CaAcSi2 (Amm2); DFT-r2SCAN; ΔEf: -0.60 eV per atom
Zr6Fe9Al2Si (P63/mcm); DFT-r2SCAN; ΔEf: -0.36 eV per atom
In3W4N6 (P-6m2); r2SCAN+rVV10; ΔEf: -0.47 eV per atom
CaPbSb2O7 (Imma); DFT-r2SCAN; ΔEf: -1.88 eV per atom
NaSiB6 (Cmce); r2SCAN+rVV10; ΔEf: -0.10 eV per atom
ScNiGa2 (Cmcm); DFT-r2SCAN; ΔEf: -0.69 eV per atom
Ir5Cd2SiB2 (P4/mbm); DFT-r2SCAN; ΔEf: -0.28 eV per atom
LaTh3C4 (Pm-3m); r2SCAN+rVV10; ΔEf: -0.27 eV per atom
Ca7YCu6O12Cl4 (Amm2); r2SCAN+rVV10; ΔEf: -2.29 eV per atom
YAuO3 (Pbcm); DFT-r2SCAN; ΔEf: -2.08 eV per atom
ZrCo2Be2 (C2/m), spin polarisation off; DFT-r2SCAN; ΔEf: -0.12 eV per atom
BeAl2SiAs4 (Pc); DFT-r2SCAN; ΔEf: -0.44 eV per atom
Cs4Bi2O5 (P-1); r2SCAN+rVV10; ΔEf: -1.51 eV per atom
CsSrMgF5 (P4/nmm); r2SCAN+rVV10; ΔEf: -3.78 eV per atom
BiCuI4 (P4122); r2SCAN+rVV10; ΔEf: -0.37 eV per atom
Ti8Ge16O47Se (P1); DFT-HSE06; ΔEf: -2.12 eV per atom